When YZrZn4 in F-43m is calculated with GGA-PBEsol, the D(E) averaged from about 0.4 eV below to about 0.4 eV above E_F is 0.947 states/eV per atom.
When the Y3As2Bi(10-10) surface in P-3m1 (10.7 Å thick film) is calculated with r2SCAN+SOC, the D(E) averaged from about 0.2 eV below to about 0.2 eV above E_F is 0.234 states/eV per atom.
When GaSiGe2C3N in Pm is calculated with DD-PBE0, the computed band gap E_g is 3.15 eV.
When the Sc3Ru2Al(101) surface in P4/mmm (9.2 Å thick film) is calculated with r²SCAN, the mean distance to the closest neighbouring atom is 2.670 Å, the slab thickness between the outermost nuclei is 7.884 Å and the shortest nearest-neighbor distance is 2.543 Å.
When the HfTaSi2C4(11-20) surface in P3m1 (6.5 Å thick film) is calculated with HSE, the computed band gap E_g is 1.14 eV.
When the HfTa2Nb2(10-10) surface in R-3m (10.9 Å thick film) is calculated with HSE (remark: doubtful: it includes the strain energy of another functional's geometry), the surface energy σ is 2.45 J/m².
We ran BEEF-vdW on the HfZrTa2Si2(100) surface in I4mm (5.7 Å thick film) and found that its surface energy σ is 2.52 J/m².
When a neutral B interstitial in V4AlSe8 in F-43m (26-atom cell) is calculated with TASK, the D(E) averaged from about 0.4 eV below to about 0.4 eV above E_F is 0.340 states/eV per atom, the spin polarisation in the vicinity of the Fermi level is 99.16 %, the cell spin magnetic moment is 17 μB and the maximum spin magnetic moment on a single atom is 2.376 μB.
We ran vdW-DF2 on Ti2V3W in R-3m and found that its D(E) averaged from about 0.4 eV below to about 0.4 eV above E_F is 1.676 states/eV per atom.
When a neutral Co-on-Al antisite (next to 9 Al and 3 Co) in CoCu2Al3 in P3m1 (54-atom cell, from the pure elements) is calculated with GGA-PBEsol, the E_f is -0.05 eV.
We ran HSE on a (110) film of K2CuO2 (about 11 Å thick (on the ordered crystal's own axes), with Ni for the outermost Cu) and found that its maximum spin magnetic moment on a single atom is 1.463 μB.
When the (11-20) surface of W2MoN3 in P-6m2 (7.1 Å film) is calculated with r2SCAN+rVV10 (remark: doubtful: it includes the strain energy of another functional's geometry), the surface energy σ is 2.36 J/m².
We ran rev-vdW-DF2 on RbLi2YCl6 in R-3 (remark: doubtful) and found that its electron effective mass is 0.52 mₑ.
When Pb3SeTe2 in P4/nmm is calculated with HSE, the formation energy per atom is -0.50 eV/atom.
When elpasolite Rb2NaTiF6 is calculated with r²SCAN, the spin polarisation in the vicinity of the Fermi level is 100 % and the maximum spin magnetic moment on a single atom is 0.786 μB.
When the Au2Sn3(0001) surface in P6_3/mmc (19.7 Å thick film) is calculated with r²SCAN, the surface energy σ is 0.51 J/m².
We ran GGA-PBEsol on a film, in (100) orientation, of YNi2Zn4 (approximately 10 Å thick, indexed in the ordered unit cell, with Hg on the outermost Zn sites) and found that its mean distance to the closest neighbouring atom is 2.544 Å, its thickness between the outermost atoms is 9.418 Å and its minimum distance d_min from a substitution site to any atom in the rest of the slab is 2.745 Å.
We ran r²SCAN on the point defect Ca_Zr^0 in CaY2ZrAs4 in P2/m (32-site supercell, all Δμ = 0 relative to the elemental phases) and found that its E_f is 0.87 eV.
We ran GGA-PBEsol on the point defect Ga_Sn in Mn2AgSnSe4 in I-42m (site fraction 1/4) and found that its a is 5.826 Å, its lattice parameter c is 11.74 Å, its avg. dopant–NN distance (4 neighbors) is 2.430 Å and its relative change in mean atomic volume is -2.082 %.
We ran r2SCAN+D3(BJ) on the point defect I_Br (site 1 of 2) in SbBrCl3 in P1 (site fraction 1/6) and found that its a is 6.840 Å, its b is 6.889 Å, its lattice parameter c is 7.657 Å, its average nearest-neighbor distance at the doped site is 2.723 Å and its relative change in mean atomic volume is 1.610 %.
We ran r²SCAN on Zn2SnSiP4 in C2 and found that its reciprocal of the direction-averaged inverse hole effective mass is 0.258 mₑ and its ZnSnP2–ZnSiP2 mixing energy (I-42d endmembers as reference) is 8.922 meV/atom.
When LaScLu2S6 in Pmn21 is calculated with PET-OMAD-S (machine-learned potential), the compression modulus is 61 GPa.
When Hg2TeO4 in P2/c is calculated with MACE-MPA-0+D3(BJ) (machine-learned potential), the compression modulus is 27 GPa.
When MnCoFe6Pt2Ni6 in Cm is calculated with GGA-PBEsol, the mean atomic volume is 11.5 A^3/atom.